DFT results

r2SCAN+rVV10 gives La6RhSe3S2 in C2/m, No. 12 a reflectance (450 nm) of 29 %, a reflectance (550 nm) of 20 %, a reflectance (633 nm) of 25 % and a reflectance (650 nm) of 26 %.
r²SCAN predicts that Mg12ZnIn3 in P4/mmm, No. 123 has a nearest neighbours (Mg–Mg) of 3.03 Å, a nearest neighbours (Mg–Zn) of 3.03 Å and a nearest neighbours (Mg–In) of 3.14 Å.
r²SCAN gives Sc2MgPd2Zn2 in C2/m a nearest neighbours (Zn–Zn) of 2.57 Å, a nearest neighbours (Pd–Zn) of 2.58 Å, a nearest neighbours (Mg–Pd) of 2.66 Å and a nearest neighbours (Sc–Pd) of 2.74 Å.
r²SCAN gives CoNi4Al5 in P4/mmm, No. 123 a log moment slope with log volume of 2.64 and a hydrostatic bulk modulus of 177 GPa.
r2SCAN+U gives TiOF in P41212, No. 92 an effective density of valence states at 300 K of 2.9e+21 per cm³, a distance to the next valence band of its spin of 0.00 eV and a distance to the valence top of the other spin of 2.57 eV.
r²SCAN predicts that Ca2IrN2 in I4/mmm has a shear modulus of 55.5 GPa, a Young's modulus of 139 GPa, a Poisson ratio of 0.25, a density of 6.21 g/cm³, a hydrostatic bulk modulus of 88.6 GPa and a universal anisotropy index of 0.51.
r²SCAN predicts that PbO2 in Pnma, No. 62 has a shear modulus of 41.1 GPa, a Young's modulus of 110 GPa, a Poisson ratio of 0.34, a density of 9.93 g/cm³, a hydrostatic bulk modulus of 111 GPa and a universal anisotropy index of 1.8. In the lab, PbO2 (Pnma) shows a bulk modulus of 225 GPa (PbCl2 type). In the lab, PbO2 (plattnerite, P42/mnm) shows a density of 9.375 g/cm³ (given as specific gravity).
r²SCAN predicts that Ba3Rh2IrO9 in R-3m has an electrons per atom (filled shells, O 2p) of 5.0 and a band centre from the Fermi level (filled shells, O 2p) of -3.71 eV.
r2SCAN with spin–orbit coupling predicts that La2TiO5 in Pnma has a r2SCAN gap with the coupling of 3.84 eV.
r²SCAN gives Y3Pt4In2 in C2/m, No. 12 an interband ε2 (3 eV) of 8.8 and an interband ε2 (5 eV) of 8.6.
r2SCAN+rVV10 gives TlF4 in C2/m a nearest neighbours (F–F) of 1.41 Å and a nearest neighbours (Tl–F) of 2.16 Å.
r2SCAN+rVV10 gives C6H16Br4Cu2N2 in P21/c, No. 14 an energy above hull of 77 meV/atom, a cohesive energy of 3.88 eV/atom and a density of 2.88 g/cm³.